Calculated properties

Within DFT (LDA), neutral Va_{P} (next to 1 Al and 3 Ga) in Al2GaP3 in P3m1 (24-atom simulation cell) (remark: doubtful: the moment doesn't fit the electron count, so bands are partly filled on this k-mesh) is found to have a total spin moment per cell of 0.555 Bohr magnetons and a maximum atom-resolved spin moment of 0.040 Bohr magnetons. Within DFT-PBEsol, Cd_{Ga} (site 1 of 5) in AlAsGa5N5 in P3m1 (site fraction 1/20) (remark: doubtful) is found to have a substitution energy of 1.59 eV. A 2D sheet of ordered Hf0.8Zr0.2Se2 in C2/m (1-layer) was studied in HSE06+D3, where its computed direct gap Eg,dir equals 1.974 eV. Within MS0, CuSe3Te4Y8 in R-3m is found to have a N(E) within ~0.4 eV of EF of 0.447 states/eV per atom. Within DFT-PBEsol, the Ag3AuS2(0 1 0) surface in Ibam (19.0-Å-thick slab) is found to have a conduction band minimum below the vacuum level of 4.21 eV. Within DFT-PBEsol, P5Sc4Ta in Immm is found to have a N(E) within ~0.4 eV of EF of 0.292 states/eV per atom. Within DFT-r2SCAN, Ag2TeS2Se in Cmc21 is found to have a reciprocal of the direction-averaged inverse hole effective mass of 0.922 m_0. Sb_{Si} in Al3CuLa3Si2 in P31m (site fraction 1/6) was studied in DFT-PBEsol, where its N(E) within ~0.4 eV of EF equals 0.451 states/eV per atom. O_{N} (site 4 of 4) in AlGa3In2N6 in R3 (site fraction 1/12) was studied in TM, where its computed largest energy gap near the Fermi level equals 0.828 eV and its computed energy gap between occupied and unoccupied states equals 0.000 eV. Within DFT-PBEsol, Ca2PtLi in Cm is found to have a N(E) within ~0.4 eV of EF of 0.542 states/eV per atom. the AlAs2In2P(10-10) surface in P-3m1 (13.4-Å-thick slab) was studied in r2SCAN+SOC, where its N(E) within ~0.2 eV of EF equals 0.228 states/eV per atom. Within DFT-PBEsol, GaNiO6SiSn in R3 is found to have a total magnetic moment per atom of 0.15 μ_B/atom.